{"formula": "reaction Ru(chd)* → Ru* + chd* on Ru(0001) precovered with 1.9 C6H6 per nm²", "case": "1.59 nm² cell, chd: 1,3-cyclohexadiene", "xc": "RPBE//rev-vdW-DF2", "remark": "the saddle is mainly another motion than the bond's breaking", "activation barrier from the adsorbed reactant [eV]": 2.98, "reverse activation barrier from the separately adsorbed products [eV]": 1.55}
{"formula": "amorphous SiO2 with 4.1 OH per nm²", "case": "reaction Ru(chd)(CO)3 → Ru(chd)(CO)2* + CO (Ru(chd)(CO)3 = tricarbonyl(1,3-cyclohexadiene)ruthenium) at a full inhibitor layer of trimethoxy(propyl)silane (bound by Si(nPr)(OMe)3 + H* → SiC5H13O2* + CH4O; 2.8 per nm²), less one molecule per cell,, 1.45 nm² cell, gas at 10 Pa", "xc": "transition-state theory on r2SCAN+rVV10", "remark": "not checked against measurements; an unconfirmed saddle; one patch of a glass that a learned potential made; the separated products may be too high; the slab has a lower form; with estimated vibrations", "log10 of the net rate per site in s⁻¹, ignoring competing reactions (150 °C)": -12.3, "log10 of the net rate per site in s⁻¹, ignoring competing reactions (250 °C)": -10.3, "log10 of the net rate per site in s⁻¹, ignoring competing reactions (350 °C)": -8.9}
{"formula": "amorphous InGaZnO4 of low density (5.24 g/cm³)", "case": "O atom (neighbours Ga at 1.88 Å (which has 4 O), Ga at 1.90 Å (4 O), Zn at 1.98 Å (4 O)), defect-free, quenched sample 2, 1 eV broadening, energy scale calibrated to ZnO's measured peak", "xc": "r2SCAN with a full core hole", "remark": "such values missed their lab check; a learned potential made the glass", "onset of the O K-edge absorption (where the cross-section reaches 0.25 Mb) [eV]": 532.31, "centroid of the O K-edge absorption (over 528 to 548 eV) [eV]": 538.52, "peak energy of the O K-edge absorption (1st of 3 peaks) [eV]": 534.7, "peak energy of the O K-edge absorption (2nd of 3 peaks) [eV]": 538.1, "peak energy of the O K-edge absorption (3rd of 3 peaks) [eV]": 544.0}
{"formula": "MoOCl4* → MoOCl3* + Cl* on Mo(110) precovered with 7.1 CH3/nm²", "case": "1.12 nm² cell", "xc": "rev-vdW-DF2", "remark": "this method missed its lab check on clean surfaces' barriers; the layer rearranges into a higher form than its reference, and a lower one may exist; the barrier may be too high, as the path starts above the reactants' lowest state", "activation barrier from the adsorbed reactant [eV]": 0.80}
{"formula": "diffusion of the interstitial H along the Σ7 (321)[-111] symmetric tilt grain boundary in diamond-cubic Si", "case": "charge 0", "xc": "DFT (PBEsol)", "remark": "not checked against measurements", "migration barrier (along [-111]) [eV]": 0.61, "migration barrier (along [1-45]) [eV]": 0.61, "migration barrier in the easiest direction minus the bulk's [eV]": 0.39, "migration barrier in the easiest direction minus the bulk's, plus the segregation energy [eV]": -0.34}
{"formula": "β-N4Si3", "sg": "P63/m", "case": "substitutional rhenium on the silicon site (Re_Si), net spin 0 μB at charge -1 and 1 μB at charge -2, in a metastable form at charge -2", "xc": "HISS", "remark": "one charge is never the lowest (negative U); such values missed their lab check", "emission width at 0 K (hole capture at charge -2) [eV]": 0.52}
{"formula": "a-InGaZnO (In:Ga:Zn = 3:1:2)", "case": "O atom (bonded to 3 In and 1 Zn; 3.67 Å from the defect) at an O vacancy holding one H (charge -1; as H on metal; the missing O was bonded to 3 In and 1 Zn; nearest metals In at 1.7 Å, In at 2.1 Å, In at 2.5 Å, In at 2.7 Å and Zn at 3.7 Å)", "xc": "DFT (r2SCAN)", "remark": "such values missed their lab check; a learned potential made the glass; it may ionize in a larger cell; metals trap two of the electrons, and in HSE06 such forms are almost never as stable as charge +1", "quadrupole coupling C_Q of ¹⁷O [MHz]": -2.71, "field-gradient asymmetry η": 0.76}
{"formula": "wurtzite GaN co-doped with Ca (25% of cation sites) and Ge (25% of cation sites)", "case": "stress-free, one quasi-random Ga24Ca12Ge12N48 cell, single domain", "xc": "DFT (r2SCAN)", "remark": "not checked against measurements", "elastic constant C11 [GPa]": 230, "elastic constant C12 [GPa]": 114, "elastic constant C13 [GPa]": 100, "elastic constant C33 [GPa]": 238, "elastic constant C44 [GPa]": 68}
{"formula": "reaction Rh(CH3C(O)CHC(CH2)O)(acac)* → Rh(acac)* + CH3C(O)CHC(CH2)O* on Rh(111) precovered with 2.5 I per nm²", "case": "1.57 nm² cell, acac: acetylacetonate", "xc": "r2SCAN+rVV10//rev-vdW-DF2", "remark": "this method puts whole depositions too far uphill; the slab's lower magnetic state isn't used", "reaction energy (each species adsorbed separately) [eV]": 0.58}
{"formula": "monoclinic HfO2", "sg": "P21/c", "case": "C on O's site next to a vacancy of O, charge 0, on the O site with 3 Hf at 2.04 to 2.14 Å and the O site with 4 Hf at 2.14 to 2.25 Å", "xc": "DFT (r2SCAN)", "remark": "such values missed their lab check", "initial-state O 1s binding-energy shift from the perfect crystal (one atom 3.0 Å from the defect's centre, the higher in value of 2 sorts there) [eV]": 0.11, "initial-state O 1s binding-energy shift from the perfect crystal (one atom 3.3 Å from the defect's centre) [eV]": 0.04, "initial-state O 1s binding-energy shift from the perfect crystal (one atom 3.4 Å from the defect's centre) [eV]": 0.17, "initial-state O 1s binding-energy shift from the perfect crystal (one atom 4.0 Å from the defect's centre) [eV]": 0.20, "initial-state O 1s binding-energy shift from the perfect crystal (one atom 4.7 Å from the defect's centre) [eV]": -0.31, "initial-state O 1s binding-energy shift from the perfect crystal (one atom 5.0 Å from the defect's centre) [eV]": 0.40}
{"formula": "unsupported w-ZnO(10-10) film (P6_3mc, 6 cation layers)", "case": "2×1 cell, with 3 HF taken up on each face per 34 Å² cell", "xc": "r2SCAN+rVV10", "remark": "not checked against measurements", "mean bond length in cation layer 1 (counted from the surface, mean of both faces) [Å]": 1.991, "mean bond length in cation layer 2 (counted from the surface, mean of both faces) [Å]": 1.970, "mean bond length in cation layer 3 (counted from the surface, mean of both faces) [Å]": 1.969}
{"formula": "bond-breaking step that turns adsorbed AlHI into adsorbed AlH plus iodine adatom on Al/Rh-terminated RhAl(110)", "xc": "harmonic transition-state theory on r2SCAN+rVV10//rev-vdW-DF2", "remark": "the same calculation in rev-vdW-DF2 missed its lab check on barriers", "log10 of the backward rate constant in s⁻¹ (300 °C, per site at unit coverages)": 6.8}
{"formula": "an isolated pair of neutral Ta atoms", "case": "lowest electronic state found, spin-unrestricted", "xc": "scalar-relativistic r2SCAN", "expectation value of S² (0.9 Å apart)": 0.00, "expectation value of S² (1 Å apart)": 0.00, "expectation value of S² (1.1 Å apart)": 0.00, "expectation value of S² (1.2 Å apart)": 0.00, "expectation value of S² (1.3 Å apart)": 0.00, "expectation value of S² (1.4 Å apart)": 0.00}
{"formula": "aqueous conversion of [Ce(C3H3O4)(H2O)7]²⁺ (capped square antiprismatic, doublet, ligand bound by 2 carboxyl O, protonated at carboxyl O) to [Ce(C3H3O4)(H2O)7]²⁺ (square antiprismatic, doublet, ligand bound by 1 carboxyl O, protonated at carboxyl O)", "case": "ligand, in any protonation state: malonate", "xc": "r2SCAN-D4/SMD//B3LYP-D4 with no outer waters", "remark": "not checked against measurements; Ce's f orbital was held fixed, which can move it by several kJ/mol", "standard Gibbs energy change at 25 °C [kJ/mol]": 2.2}
{"formula": "clean (10-10) surface of AlN", "case": "reaction AlCl3(g) → AlCl2* + Cl* (dissociative adsorption; AlCl2 goes to the N atom and Cl to the Al atom) at two bonded surface atoms (bare Al and bare N), 1.23 nm² cell", "xc": "rev-vdW-DF2//r2SCAN+rVV10", "remark": "r2SCAN+rVV10 missed its lab check on barriers", "activation barrier (from the adsorbed state) [eV]": 0.24, "transition-state energy (relative to the separated reactants) [eV]": -3.73, "reverse barrier [eV]": 0.34}
{"formula": "zinc-blende AlP", "sg": "F-43m", "case": "B on P's site", "xc": "DD-RSH-CAM", "emission width at 300 K (hole capture at charge -2) [eV]": 0.36}
{"formula": "Ti5Si3", "sg": "P63/mcm", "case": "O migration by the interstitial mechanism, in the fastest direction, along [001]", "xc": "RPBE + harmonic transition-state theory on rescaled r2SCAN geometries and vibrations", "remark": "not checked against measurements", "log10 of the diffusivity in m²/s (100 °C)": -36.6, "log10 of the diffusivity in m²/s (400 °C)": -23.2, "log10 of the diffusivity in m²/s (800 °C)": -16.9, "activation energy of diffusion (Arrhenius slope at 400 °C) [eV]": 2.23, "log10 of the diffusion prefactor D0 in m²/s (400 °C)": -6.5}
{"formula": "short-circuited Mo(110)/Hf0.5Zr0.5O2(001)/Mo(110) capacitor with a polar Pca2_1 film", "case": "8 cation planes thick, ordered alloy, bcc Mo strained to fit the film, abrupt single-domain model, polarization counted from cubic fluorite, with Nb in place of all the outermost cations and 1/2 O added for each outermost cation at its top interface, polarized toward the top interface, at the interface that the polarization points away from", "xc": "r2SCAN+rVV10", "remark": "not checked against measurements", "distance from the film's outermost cations to the electrode's first plane [Å]": 2.79, "buckling of the electrode's first plane [Å]": 0.27, "Bader charge of the nearer half of the electrode [e/nm²]": 3.07, "mean Bader charge of the film's outermost O [e]": -1.24, "greatest height of the film's O beyond its outermost cations [Å]": 1.48}
{"formula": "beta-Ga2O3", "case": "threefold (two tetrahedral Ga neighbors) O site", "xc": "DFT (r2SCAN)", "distance from O to Ga (the 2 nearest Ga) [Å]": 1.84, "stretching force constant between O and Ga (the 2 nearest Ga) [eV/Å²]": 13.1, "distance from O to Ga (the 3rd nearest Ga) [Å]": 1.94, "stretching force constant between O and Ga (the 3rd nearest Ga) [eV/Å²]": 6.0}
{"formula": "wurtzite GaN", "case": "defect pair of substitutional germanium on the gallium site and substitutional lithium on the gallium site (Ge_Ga–Li_Ga), charge -1, Cs symmetry, local vibrational mode: the 7th highest of 8, in a phonon gap", "xc": "DFT (r2SCAN)", "share of the mode's kinetic energy (on the defect's Li)": 0.41, "share of the mode's kinetic energy (on an N 2.08 Å from the defect's Li)": 0.23, "share of the mode's kinetic energy (on a nearby Ge)": 0.06, "share of the mode's kinetic energy (on an N 2.02 Å from the defect's Li)": 0.04, "angle of the motion from the c axis (for the defect's Li) [degrees]": 65}
{"formula": "adsorbate-free NiO(100)", "case": "reaction Ni(Me2amd)2* + 2 H* (on O) → Ni vacancy holding 2 H + Ni(Me2amd)2(g) (Me2amd = N,N'-dimethylacetamidinate) at a top Ni atom (originally bonded to 5 O), 1.38 nm² cell", "xc": "HSE06-D3(BJ)//r2SCAN+rVV10", "remark": "not checked against measurements; crowded by its periodic images", "desorption energy of the etch product [eV]": 3.36}
{"formula": "Si0.5Ge0.5(100)-(2×1) with one F per dimer atom", "case": "etch step (*Si)SiF3 + *Ge-F → *Si + *Ge + SiF4(g) (SiF4 leaving, with a neighbour's F; once the site has reacted with 2 F2), at a site where one Si atom starts bonded to F at 1.56, F at 1.59, F at 1.60, Si at 2.34 Å, 1.22 nm² cell", "xc": "RPBE//r2SCAN+rVV10", "remark": "r2SCAN+rVV10 missed its lab check on desorption; one random arrangement of the alloy", "reaction energy (to the separated products) [eV]": -1.20, "desorption energy of the gaseous product [eV]": -0.17}
{"formula": "amorphous gallium zinc oxide with an atomic Ga:Zn ratio of 1:1", "case": "Zn atom (bonded to 4 O; 3.96 Å from the defect) at interstitial H (charge -1; as a hydroxyl; nearest metals Zn at 2.3 Å, Ga at 2.3 Å, Ga at 2.5 Å, Ga at 3.2 Å and Zn at 3.3 Å)", "xc": "LAK on r2SCAN geometries", "remark": "such values missed their lab check; a learned potential made the glass; it may ionize in a larger cell; metals trap two of the electrons, and in HSE06 such forms are almost never as stable as charge +1; includes a lasting rearrangement of the glass", "quadrupole coupling C_Q of ⁶⁷Zn [MHz]": 34.6}
{"formula": "cyclo-C(O)CCCHCHCHCHCH adsorption structure on Cu(111)", "xc": "r2SCAN+rVV10//rev-vdW-DF2", "remark": "the same calculation in rev-vdW-DF2 missed its lab check", "formation energy (against H2O(g), CH4(g) and H2(g)) [eV]": 12.46}
{"formula": "gaseous Si(O)HMe⁻", "case": "doublet, anion of: hydrido(methyl)oxosilicon", "xc": "ωB97X-D3(BJ)", "zero-point energy [eV]": 1.260, "lowest harmonic wavenumber [cm-1]": 174, "highest harmonic wavenumber [cm-1]": 3113}
{"formula": "cubic InP", "sg": "F-43m", "case": "interstitial sodium (Na_i)", "xc": "HSE06 + a hydrogenic model with r2SCAN's band mass", "remark": "a lower state may be missing; this method missed its lab check", "transition level above valence band (+1/0) [eV]": 1.42, "transition level below conduction band (+1/0) [eV]": 0.00}
{"formula": "a-InGaZnO (In:Ga:Zn = 2:1:2)", "case": "O atom (bonded to 2 In and 1 Zn; 2.96 Å from the defect) at an O vacancy holding one H (charge -1; as H on metal; the missing O was bonded to 3 In and 1 Ga; nearest metals Ga at 1.6 Å, In at 2.2 Å, In at 2.4 Å, In at 2.5 Å and Ga at 3.4 Å)", "xc": "DFT (r2SCAN)", "remark": "such values missed their lab check; a learned potential made the glass; it may ionize in a larger cell; metals trap two of the electrons, and in HSE06 such forms are almost never as stable as charge +1; includes a lasting rearrangement of the glass", "quadrupole coupling C_Q of ¹⁷O [MHz]": 5.81, "field-gradient asymmetry η": 0.41}
{"formula": "amorphous indium gallium oxide with an atomic In:Ga ratio of 1:5", "case": "O atom (bonded to 1 In and 2 Ga at 1.85 to 2.42 Å), defect-free, quenched sample 1", "xc": "DFT (r2SCAN)", "remark": "such values missed their lab check; a learned potential made the glass; the sign means little, as η is near 1", "quadrupole coupling C_Q of ¹⁷O [MHz]": -3.43, "field-gradient asymmetry η": 0.95}
{"formula": "isolated Ti atom on defective free-standing ML 1T-TiS2 (one V_S, upper S sublayer)", "case": "where it lands from above", "xc": "r2SCAN+rVV10", "Bader charge of Ti [e]": 1.23, "Hirshfeld moment of Ti [μB]": 1.23, "net spin moment [μB]": 2.07, "shortest Ti-S distance [Å]": 2.30, "shortest Ti-Ti distance [Å]": 2.81}
{"formula": "a free-standing (101) film of 8 cation layers cut from polar orthorhombic (Pca21) ZrO2", "case": "polar axis c, bare", "xc": "HSE06 on r2SCAN+rVV10 geometries", "remark": "not checked against measurements; it may have no barrier to the lower form; only metastable; the k-mesh can miss a band edge", "electron affinity (from the bulk band edge, polarization's positive face) [eV]": 1.07, "electron affinity (from the bulk band edge, polarization's negative face) [eV]": 2.90}
{"formula": "surface reaction Si3H8_ads → SiH3SiH2_ads + SiH3_ads on tetragonal MoSi2(112), Si termination", "xc": "RPBE//rev-vdW-DF2", "remark": "not checked against measurements", "reaction energy (each species adsorbed separately) [eV]": -1.36}
{"formula": "pristine W(110)", "case": "reaction HfCp2Me2 → Hf(C5H5)2Me* + Me* (HfCp2Me2 = bis(cyclopentadienyl)dimethylhafnium) at a full inhibitor layer of bis(dimethylamino)dimethylsilane (bound by SiMe2(NMe2)2 → SiC4H12N* + C2H6N*; 1.3 per nm²), 1.48 nm² cell", "xc": "optB88-vdW//r2SCAN+rVV10", "remark": "not checked against measurements; an unconfirmed saddle; the inhibitors move aside, over an unknown barrier", "transition-state energy (relative to the separated reactants) [eV]": 1.52, "activation barrier (from the adsorbed state) [eV]": 2.41, "shift of the transition-state energy by the inhibitor (inhibited less uninhibited surface, each at its best site) [eV]": 3.08}